| compound | space group | system | functional | remark | net moment [μB/atom] |
|---|---|---|---|---|---|
| rhombohedral Mn2Li2NiO6 | R3, #146 | - | hybrid DFT (HSE06) | - | 0.18 |
| trigonal PbCoIrO6 | P-31m, #162 | - | vdW-DF-cx | - | 0.04 |
| tetragonal CoFe8 | I4/mmm, #139 | - | GAM | - | 2.61 |
| trigonal Co7Cu5 | P3m1, #156 | - | DFT (PBEsol) | - | 0.95 |
| trigonal MnBa2O3 | P-3m1, #164 | at 4 GPa | HLE17 | - | 0.83 |
| orthorhombic Ni5Mn | Imm2, #44 | - | DFT (PBEsol) | not the ground state | 0.20 |
| trigonal Al2CuCo3 | P3m1, #156 | - | DFT (PBEsol) | doubtful | 0.61 |
| orthorhombic VTi3O8 | Immm, #71 | +1.5% biaxial strain in the (100) plane | WC | - | 0.08 |
| rhombohedral TmCsO2 | R-3m, #166 | - | DFT (PBEsol) | - | 0.50 |
| ReW3S7Te | P3m1 | - | r2SCAN+D3(BJ)+SOC | - | 0.05 |
| tetragonal Co2Ru3 | I4/mmm, #139 | +2.4% uniaxial strain along [001], other dimensions held | DFT (LDA) | doubtful | 0.39 |
| cubic CuCo4Zr | F-43m, #216 | spins parallel | DFT (LDA) | - | 0.54 |
| tetragonal NiCoV2Si2 | P-4m2, #115 | +1% biaxial strain in the (001) plane | DFT (PBEsol) | doubtful | 0.07 |
| layered perovskite dirubidium manganese tetrafluoride | - | - | DFT (PBEsol) | - | 0.71 |
| rhombohedral CuGdSTe | R-3m, #166 | +0.5% uniaxial strain along [0001] | DFT (PBEsol) | - | 1.75 |
| monoclinic Bi3Mn4 | C2/m, #12 | - | HISS | - | 2.31 |